First-principles data

- VPd3 (Pm-3m), Cd substituting for Pd, 1 in 24: HSE03 (remark: not the ground state; doubtful) total spin magnetic moment of the cell 15.36 μB
- BaLaAgS3 (Cmcm), Sb dopant on a S site (Sb_{S}) (5-fold site), 1 in 18: DFT-r2SCAN total spin magnetic moment of the cell 1 μB, highest spin magnetic moment among all atomic sites 0.323 μB
- HfPtSi (Pnma), Fe substituting for Si, 1 in 8: r2SCAN+rVV10 (remark: doubtful: the moment doesn't fit the electron count, so bands are partly filled on this k-mesh) total spin magnetic moment of the cell 2.12 μB, highest spin magnetic moment among all atomic sites 2.516 μB
- Cd7Se5Te2 (R3m), In dopant on a Cd site (In_{Cd}) (site 7 of 7), 1 in 21: DFT-PBEsol (remark: doubtful) total spin magnetic moment of the cell 0.323 μB, highest spin magnetic moment among all atomic sites 0.060 μB
- ordered Ga0.25Al0.75Sb (P3m1), neutral Sb vacancy (V_{Sb}) (site 1 of 4), 32-atom cell: B1WC (remark: doubtful) total spin magnetic moment of the cell 0.500 μB, highest spin magnetic moment among all atomic sites 0.039 μB
- AgInGa4Te8 (C2), Cd substituting for Ga (site 2 of 3), 25% Cd: DFT-r2SCAN (remark: doubtful) total spin magnetic moment of the cell 0.490 μB, highest spin magnetic moment among all atomic sites 0.077 μB
- SnS2 (stannic sulfide) (Fd-3m), Fe dopant on a Sn site (Fe_{Sn}), 25% Fe: r2SCAN+rVV10 total spin magnetic moment of the cell 2 μB, highest spin magnetic moment among all atomic sites 2.048 μB
- SbBO3, Ti dopant on a Sb site (Ti_{Sb}) in a sheet, 1 in 6: DFT-r2SCAN total spin magnetic moment of the cell 1 μB, highest spin magnetic moment among all atomic sites 0.642 μB
- In4Ga2PAs5 (P1), Ti dopant on an In site (Ti_{In}) (site 1 of 4), 1 in 12: DFT-PBEsol (remark: doubtful: the moment doesn't fit the electron count, so bands are partly filled on this k-mesh) total spin magnetic moment of the cell 0.889 μB, highest spin magnetic moment among all atomic sites 0.652 μB
- Ru2Co (P-3m1), Pd substituting for Ru, 1 in 18: DFT-HSE06 (remark: doubtful) total spin magnetic moment of the cell 29.31 μB
- AgH2SO5 (P-1), neutral Ag vacancy (V_{Ag}) (site 1 of 2), 36-atom cell: r2SCAN+D3(BJ)-ATM total spin magnetic moment of the cell 1 μB, highest spin magnetic moment among all atomic sites 0.471 μB
- Li2CaMgCl6 (R3), Sb dopant on a Mg site (Sb_{Mg}), 1 in 4: PBEsol+D3(BJ) total spin magnetic moment of the cell 1 μB, highest spin magnetic moment among all atomic sites 0.710 μB
- cubic zirconium pyrovanadate (Pa-3), Lu dopant on a Zr site (Lu_{Zr}), 1 in 4: DFT-PBEsol total spin magnetic moment of the cell 1 μB, highest spin magnetic moment among all atomic sites 0.052 μB
- Ga2Se2Te (I41md), Bi dopant on a Te site (Bi_{Te}), 1 in 6: DFT-r2SCAN total spin magnetic moment of the cell 1 μB, highest spin magnetic moment among all atomic sites 0.363 μB
- ZnMn2SnO6 (R3), Se substituting for O (3-fold site), 1 in 24: DFT-r2SCAN total spin magnetic moment of the cell 32 μB, highest spin magnetic moment among all atomic sites 3.709 μB
- In2Al2PAs3 (P-4m2), Sn dopant on a P site (Sn_{P}), 1 in 4: TASK (remark: doubtful: the k-mesh, or the interpolation on it, may be too coarse) total spin magnetic moment of the cell 0.333 μB, highest spin magnetic moment among all atomic sites 0.064 μB